Simulation summary

Compound; Space group; Case; Functional; Theoretical band gap [eV]
cubic strontium zirconate; -; -; HSEsol; 4.81
GeSi7; C2/m; +1.5% biaxial strain in the (010) plane, other dimensions held; r2SCAN meta-GGA; 0.70